DFT results

According to PBEsol, CsRbTl₂BrCl₅ (Imm2) (remark: doubtful: the cell and its end members may not have kept one structure) has a Cs₂Tl₂BrCl₅–Rb₂Tl₂BrCl₅ mixing energy (I4mm endmembers as reference) of 0.064 meV per atom.